HSE06 ΔSCF on r2SCAN geometries predicts that Zr on Y's site in cubic Y2O3 (Ia-3) (charge -1, on the Y site with 6 O at 2.25 to 2.33 Å, atom: Y with 6 O at 2.24 to 2.45 Å, 3.5 Å from the defect) (remark: such values missed their lab check, which had only other elements) has an Y 3d XPS chemical shift vs. the equivalent site in the defect-free crystal of -1.07 eV and an Y 3d binding energy minus its site-averaged value in the defect-free lattice of -1.09 eV.
PBEsol ΔSCF on r2SCAN geometries gives Y on Ca's site next to a vacancy of Ca in CaF2 (Fm-3m) (charge -1, atom: Y with 8 F at 2.18 to 2.32 Å, part of the defect) (remark: such values missed their lab check, which had only other elements) an Y 3d core-level shift with respect to Y_Ca in the +1 charge state of -1.07 eV.
r2SCAN ΔSCF gives Na on Sn's site next to Y on Sn's site in α-SnO (P4/nmm) (charge 0, atom: Y with 4 O at 2.16 to 2.24 Å, part of the defect) (remark: such values missed their lab check, which had only other elements; less sure, as charge may have moved towards the hole) an Y 3d core-level shift with respect to Y_Sn in the +1 charge state of -0.37 eV and a final-state contribution to the Y 3d core-level shift relative to Y on the Sn site in charge state +1 of 0.06 eV.
HSE06 ΔSCF on r2SCAN geometries gives a substitutional tantalum impurity at the hafnium site next to a substitutional yttrium impurity at the hafnium site in monoclinic HfO2 (charge 0, atom: Y with 7 O at 2.16 to 2.33 Å, part of the defect) (remark: such values missed their lab check, which had only other elements) an Y 3d core-level shift with respect to Y_Hf in the -1 charge state of 0.31 eV.